Crystal & Symmetry & System & Functional & Remark & Smallest-magnitude principal value of the ²⁹Si hyperfine tensor [MHz] & Intermediate-magnitude principal value of the ²⁹Si hyperfine tensor [MHz] & Largest-magnitude principal component of A(²⁹Si) [MHz] \\
\hline
diamond cubic Si & Fd-3m & B on Si's site next to S on Si's site, charge 0, spin 1/2, about C3v symmetry, nucleus: Si with 1 B at 2.02 Å and 3 Si at 2.36 to 2.38 Å, 2.02 Å from the atom with the most spin, mean of 3 alike & hybrid DFT (HSE06) & probably depends on the cell's size; the isotropic part lacks core polarization & 16.3 & 16.8 & 17.5 \\
β-Si$_{3}$N$_{4}$ & #176 & vacancy on the N sublattice complexed with a C atom occupying a Si lattice site (V$_\text{N}$–C$_\text{Si}$), charge -2, spin 1/2, on the N site with 3 Si at a mean 1.74 Å, about C1 symmetry, nucleus: Si with 4 N at 1.73 to 1.76 Å, 2.9 Å from the atom with the most spin & hybrid DFT (HSE06) & the isotropic part lacks core polarization & -20.2 & -20.9 & -27.3 \\
4H-SiC & - & interstitial O complexed with a vacancy on the Si sublattice (O$_\text{i}$–V$_\text{Si}$), 4H polytype, charge +1, spin 1/2, on the hexagonal site of Si, about Cs symmetry, nucleus: Si with 4 C at 1.88 to 1.89 Å, 4.59 Å from the atom with the most spin & hybrid DFT (HSE06) & a lower, rearranged state exists; the isotropic part lacks core polarization & -4.76 & -4.89 & -8.66 \\
α-quartz SiO$_{2}$ & - & native O interstitial complexed with a native O interstitial (O$_\text{i}$–O$_\text{i}$), charge 0, spin 1, about C1 symmetry, nucleus: Si with 4 O at 1.60 to 1.62 Å, 2.82 Å from the atom with the most spin & hybrid DFT (HSE06) & the isotropic part lacks core polarization & 0.02 & -0.07 & -1.51 \\